First-principles data

* AuNd2P2O (space group C2/m, no. 12), (40-3) surface, top layer P, then O: DFT-r2SCAN outer atoms move out from slab middle (P) -0.17 Å
* ZnWO4 (zinc tungstate) (space group C2/c, no. 15), (010) surface, top layer 2 O, then Zn: r2SCAN+rVV10 outer atoms move out from slab middle (O) 0.00 Å
* cubic indium sesquioxide, (201) surface, top layer half a plane of O, then O (out of InO2), In, InO (out of InO2), half a plane of O and O: DFT-r2SCAN outer atoms move out from slab middle (O) -0.16 Å
* CaBiVO5 (space group Pbca), (001) surface, ending in O over O: DFT-r2SCAN outer atoms move out from slab middle (O) -0.73 Å
* Mg2K2Si2O7 (space group P-31m, no. 162), (10-10) surface, top layer KMg, then 2 O: DFT-r2SCAN outer atoms move out from slab middle (K) 0.41 Å, outer atoms move out from slab middle (Mg) -0.35 Å
* CrBa2O5 (space group C2/m, no. 12), (100) surface, top layer O, then Cr: DFT-r2SCAN outer atoms move out from slab middle (O) -0.15 Å
* L21 InCu2Sc, (110) surface, top layer InCu2Sc, then InCu2Sc: DFT-r2SCAN outer atoms move out from slab middle (Sc) 0.06 Å, outer atoms move out from slab middle (Cu) -0.09 Å, outer atoms move out from slab middle (In) 0.04 Å
* anti-Ruddlesden-Popper Ba4Sb2O, (101) surface, top layer half a plane of BaO, then Ba: r2SCAN+rVV10 outer atoms move out from slab middle (Ba) 0.03 Å, outer atoms move out from slab middle (O) -0.22 Å
* Zn2Si2AsP3 (space group C2, no. 5), (100) surface, top layer half a plane of P, then ZnSi: DFT-r2SCAN outer atoms move out from slab middle (P) 0.07 Å
* cubic Laves phase Pd2Sr (space group Fd-3m, no. 227), (100) surface, top layer half a plane of Pd, then Sr: DFT-r2SCAN outer atoms move out from slab middle (Pd) -0.22 Å
* SnAu2BaS4 (space group C2221, no. 20), (010) surface, top layer Ba, then 2 S: r2SCAN+rVV10 outer atoms move out from slab middle (Ba) -0.59 Å
* WTa (space group Imma, no. 74), (011) surface, top layer Ta, then W: DFT-r2SCAN outer atoms move out from slab middle (Ta) -0.14 Å
* SrPdAgGe2 (space group I-4m2), (001) surface, ending in half a plane of Sr over Ge: DFT-r2SCAN outer atoms move out from slab middle (Sr) -0.35 Å
* rocksalt strontium telluride, (110) surface, top layer SrTe, then SrTe: r2SCAN+rVV10 outer atoms move out from slab middle (Sr) -0.20 Å, outer atoms move out from slab middle (Te) 0.06 Å
* NiVGe (space group Pnma, no. 62), (100) surface, top layer V, then Ni: DFT-r2SCAN outer atoms move out from slab middle (V) -0.46 Å
* ZrCuSiAs-type ZnLaAsO (space group P4/nmm, no. 129), (101) surface, top layer La, then ZnO: DFT-r2SCAN outer atoms move out from slab middle (La) -0.18 Å
* WO3 (tungstic oxide) (space group Pbcm, no. 57), (010) surface, top layer half a plane of O, then half a plane of O and W: DFT-r2SCAN outer atoms move out from slab middle (O) 0.14 Å
* MoCu2O5 (space group C2/m, no. 12), (10-1) surface, top layer O, then O: DFT-r2SCAN outer atoms move out from slab middle (O) 0.02 Å
* Pt3Ge (space group C2/m, no. 12), (110) surface, top layer Pt, then Pt2Ge: DFT-r2SCAN outer atoms move out from slab middle (Pt) -0.20 Å
* PdCo8 (space group I4/mmm, no. 139), (301) surface, top layer PdCo8, then PdCo8: DFT-r2SCAN outer atoms move out from slab middle (Co) -0.09 Å, outer atoms move out from slab middle (Pd) 0.12 Å
* Ag3PO4 (silver(I) phosphate) (space group C2/c, no. 15), (10-1) surface, top layer half a plane of Ag, then O: DFT-r2SCAN outer atoms move out from slab middle (Ag) -0.54 Å
* Mo4GaTe4Se4 (space group F-43m, no. 216), (100) surface, top layer Te2Se2, then 2 Mo: DFT-r2SCAN outer atoms move out from slab middle (Se) -0.01 Å, outer atoms move out from slab middle (Te) 0.10 Å
* NiNbAs (space group Pnma, no. 62), (210) surface, top layer As, then Nb: DFT-r2SCAN outer atoms move out from slab middle (As) 0.09 Å
* Ti2In3FeO10 (space group P21, no. 4), (100) surface, top layer O, then O and 2 O: r2SCAN+U outer atoms move out from slab middle (O) 0.06 Å
* CsCl-type AlPd, (111) surface, top layer half a plane of Pd, then Al: DFT-r2SCAN outer atoms move out from slab middle (Pd) -0.33 Å
* Aurivillius-phase SBT (space group Cmc21, no. 36), (110) surface, top layer BiO, then O: DFT-r2SCAN outer atoms move out from slab middle (Bi) -0.24 Å, outer atoms move out from slab middle (O) -0.12 Å
* α-nickel molybdate, (11-1) surface, top layer 2 O, then O: r2SCAN+U outer atoms move out from slab middle (O) -0.07 Å
* Tl2PtCl6 (thallium chloroplatinate) (space group Fm-3m, no. 225), (110) surface, top layer 2 Cl, then Tl2PtCl2: r2SCAN+rVV10 outer atoms move out from slab middle (Cl) -0.05 Å
* RhSbO4 (space group I41md, no. 109), (110) surface, top layer 2 O, then RhSb: DFT-r2SCAN outer atoms move out from slab middle (O) 0.04 Å
* Fe2Ba3O5Te (space group P4/mmm, no. 123), (001) surface, top layer half a plane of Te, then Ba: DFT-r2SCAN outer atoms move out from slab middle (Te) -0.35 Å
* Ba5Ru2O9(O2) (space group C2/c), (110) surface, ending in Ba (out of Ba3Ru2) over O, half a plane of O, 2 O, Ba2Ru2 (out of Ba3Ru2) and 2 O: DFT-r2SCAN outer atoms move out from slab middle (Ba) -0.33 Å
* Sr3Si2As4 (space group C2/c), (010) surface, ending in Sr over SrAs2: r2SCAN+rVV10 outer atoms move out from slab middle (Sr) -0.16 Å